Calculated properties

CuCd2ScTe4 (Fmm2) was studied in PET-OMAD-S (machine-learned potential), where its volume equals 31.8 Å³/atom.
Within PET-MAD-S 1.6 (machine-learned potential), Zr2WTi2C5 (R-3m) (R-3m order with 0% unlike pairs) is found to have a volume of 11.3 Å³/atom.
Within DFT (PBEsol), Si13C (Imm2) is found to have a volume of 18.4 Å³/atom.
Ti6Cd2P (P-62m) was studied in PET-OMat-S (machine-learned potential), where its volume equals 17.6 Å³/atom.
Ba3SrTaNbO9 (P3m1) (+1% biaxial strain in the (0001) plane) was studied in MACE-MPA-0 (machine-learned potential), where its volume equals 16.4 Å³/atom.
Cd2Zn8Se3STe6 (Pm) was studied in Stillinger-Weber (force field), where its volume equals 26.6 Å³/atom.
Within DFT (PBEsol), RhCo4Ga5 (P4/mmm) is found to have a volume of 11.9 Å³/atom.
Au3AgIn3Sb2 (I-4m2) (-3% isotropic strain within the (110) plane) was studied in PET-OMAD-S (machine-learned potential), where its volume equals 23.1 Å³/atom.